Calculations on a surface N atom (bonded to 2 H and Si, and to Zr of the adsorbate; 0.2 Å above the adsorbate-free surface's top heavy atom) beside the adsorbed product of the step N-H* + Zr(NEtMe)4 → N-Zr(NEtMe)3* + HNEtMe on NH2- and NH-covered beta-phase Si3N4(0001) (6.0 and 6.0 per nm², respectively) (at a coverage of 0.67/nm²) with r²SCAN on r²SCAN+rVV10 geometries (remark: the product may have lower forms) yield an initial-state Bader charge of N (no core hole) of -1.62 e and a Bader charge of N with the core hole (hole charge included) of -1.44 e. Calculations on an N atom (bonded to H, and to O and Al of the surface; donating an H bond to O) of intact adsorbed NH on bare alpha-Al2O3 (0001) (at a coverage of 0.73/nm²) with r²SCAN on r²SCAN+rVV10 geometries (remark: less sure, as electrons probably drifted into a level that the hole pulls down) yield a Bader charge of N with the core hole (hole charge included) of -0.78 e and a Bader electrons gained by the adsorbate upon core-hole creation (overestimates the charge transfer) of 0.63. With DFT-r2SCAN, we obtain for O-site N neighboring O-site N in zircon-type ZrSiO4 (charge 0, atom: N with 1 N at 1.52 Å, 1 Si at 1.74 Å and 2 Zr at 2.24 to 2.27 Å, part of the defect) a ground-state partial charge on nitrogen from Bader analysis of -1.32 e. Calculations on Si on Al's site next to Y on Al's site in wurtzite AlN [P63mc] (charge -1, atom: N with 1 Si at 1.80 Å, 2 Al at 1.84 to 1.85 Å and 1 Y at 2.25 Å, 1.8 Å from the defect) with DFT-r2SCAN yield a ground-state partial charge on nitrogen from Bader analysis of -2.28 e and a Δq_Bader(N) relative to the pristine bulk of 0.12 e. With DFT-r2SCAN, we obtain for interstitial N in PtAl2 [Fm-3m] (most stable site, N next to 4 Al, host Pt displaced off the lattice sites) a QTAIM atomic charge q(N) of -2.42 e and a volume of the N atom's Bader basin of 19.3 Å^3. With r²SCAN on r²SCAN+rVV10 geometries, we obtain for an N atom (bonded to 2 C and Si, and to In of the surface; one of 2 alike) of intact adsorbed SiMe2(NMe2)2 on clean bixbyite In2O3(111) surface (at a coverage of 0.56/nm²) an initial-state Bader charge of N (no core hole) of -1.47 e, a Bader charge of N with the core hole (hole charge included) of -1.30 e, a Bader electrons gained by the adsorbate upon core-hole creation (overestimates the charge transfer) of 0.19 and a range of initial-state N 1s core-level shifts among like atoms (max − min) of 0.07 eV. Calculations on an N atom (bonded to 2 C and As; one of 2 alike) of intact adsorbed As(NMe2)3 on adsorbate-free Cu (111) facet (at a coverage of 1.14/nm²) with r²SCAN on r²SCAN+rVV10 geometries (remark: the hole is probably overscreened in this small cell) yield a Bader charge of N with the core hole (hole charge included) of -1.17 e and a Bader electrons gained by the adsorbate upon core-hole creation (overestimates the charge transfer) of 0.62. Calculations on an N atom (in C6H18HfN3; bonded to 2 C and Hf; one of 3 alike) of the adsorbed product of the step C-H* + Hf(NMe2)4 → C-Hf(NMe2)3* + HNMe2 on diamond(111), with one H on each top C atom (at a coverage of 1.14/nm²) with r²SCAN on r²SCAN+rVV10 geometries (remark: the product may have lower forms) yield an initial-state Bader charge of N (no core hole) of -1.30 e, a Bader charge of N with the core hole (hole charge included) of -1.20 e and a Bader electrons gained by the adsorbate upon core-hole creation (overestimates the charge transfer) of 0.20. With r²SCAN on r²SCAN+rVV10 geometries, we obtain for a surface N atom (bonded to 5 Ti, and to W of the adsorbate; level with the adsorbate-free surface's top heavy atom) beside the adsorbed product of the step WCl5 → WCl4* + Cl* on clean (100)-oriented TiN surface (at a coverage of 0.86/nm²) (remark: may be in another magnetic state; the product may have lower forms) an initial-state Bader charge of N (no core hole) of -1.73 e and a Bader charge of N with the core hole (hole charge included) of -1.47 e. Calculations on an N atom (in C6H18N3Zr; bonded to 2 C and Zr; one of 2 alike) of the adsorbed product of the step O-H* + Zr(NMe2)4 → O-Zr(NMe2)3* + HNMe2 on hydroxyl-terminated beta-Ga2O3 (010) surface carrying 5.8 OH/nm² at terminal sites and 5.8 OH/nm² at bridging sites (at a coverage of 0.73/nm²) with r²SCAN on r²SCAN+rVV10 geometries (remark: the product may have lower forms) yield an initial-state Bader charge of N (no core hole) of -1.29 e, a Bader charge of N with the core hole (hole charge included) of -1.21 e, a Bader electrons gained by the adsorbate upon core-hole creation (overestimates the charge transfer) of 0.19 and a range of initial-state N 1s core-level shifts among like atoms (max − min) of 0.20 eV. Calculations on an N atom (in C4H12HfN2; bonded to 2 C and Hf, and to Hf of the surface) of the adsorbed product of the step Hf(NMe2)3* → Hf(NMe2)2* + NMe2* (earlier: Hf(NMe2)4 dissociates at its bond to NMe2) on clean (-111)-oriented monoclinic HfO2 surface (at a coverage of 0.76/nm²) with r²SCAN on r²SCAN+rVV10 geometries (remark: the product may have lower forms) yield an initial-state Bader charge of N (no core hole) of -1.32 e, a Bader charge of N with the core hole (hole charge included) of -1.22 e and a Bader electrons gained by the adsorbate upon core-hole creation (overestimates the charge transfer) of 0.24. With r²SCAN on r²SCAN+rVV10 geometries, we obtain for an N atom (in C7H11NZr; bonded to 2 C and Zr, and to Zr of the surface) of the adsorbed product of the step O-H* + O-Zr(C5H5)(NMe2)2* → (O)2Zr(C5H5)(NMe2)* + HNMe2 (earlier: ZrCp(NMe2)3 binds at O-H and loses NMe2 as HNMe2) on hydroxylated monoclinic ZrO2(-111) surface (4.5 bridging OH/nm²) (at a coverage of 0.75/nm²) (remark: the product may have lower forms) an initial-state Bader charge of N (no core hole) of -1.30 e, a Bader charge of N with the core hole (hole charge included) of -1.21 e and a Bader electrons gained by the adsorbate upon core-hole creation (overestimates the charge transfer) of 0.25. Calculations on an N atom (bonded to C and N) of intact adsorbed 1,2,4-triazole on amorphous SiO2 with 4.1 F per nm² (coverage 0.69 per nm²) with r²SCAN on r²SCAN+rVV10 geometries (remark: one small patch, and a learned potential made the glass; the surface is metastable, as it has a lower form) yield an initial-state Bader charge of N (no core hole) of -0.68 e, a Bader charge of N with the core hole (hole charge included) of -0.70 e and a Bader electrons gained by the adsorbate upon core-hole creation (overestimates the charge transfer) of 0.09. With r²SCAN on r²SCAN+rVV10 geometries, we obtain for an N atom (bonded to C and W, and to Ir of the surface) of intact adsorbed W(NtBu)2(NMe2)2 on bare Ir(111) (coverage 0.63 per nm²) an initial-state Bader charge of N (no core hole) of -1.06 e, a Bader charge of N with the core hole (hole charge included) of -1.07 e and a Bader electrons gained by the adsorbate upon core-hole creation (overestimates the charge transfer) of 0.83. With DFT-r2SCAN, we obtain for Mg on B's site next to a vacancy of N in h-BN [P63/mmc] (at the measured lattice, charge 0, atom: N with 2 B at 1.37 to 1.40 Å and 1 Mg at 1.90 Å, 1.9 Å from the defect) (remark: the vacancy's electrons may be shared out unevenly) a ground-state partial charge on nitrogen from Bader analysis of -2.20 e and a Δq_Bader(N) relative to the pristine bulk of 0.02 e. Calculations on a surface N atom (bonded to 3 Ga, and to Al of the adsorbate; level with the adsorbate-free surface's top heavy atom; one of 2 alike) beside reacted AlCl3 (split into AlCl2 (on Ga and N) and Cl (on Ga)) on clean (10-10)-oriented GaN surface (at a coverage of 1.01/nm²) with r²SCAN on r²SCAN+rVV10 geometries (remark: other products may be lower) yield an initial-state Bader charge of N (no core hole) of -1.79 e, a Bader charge of N with the core hole (hole charge included) of -1.44 e and a range of initial-state N 1s core-level shifts among like atoms (max − min) of 0.18 eV.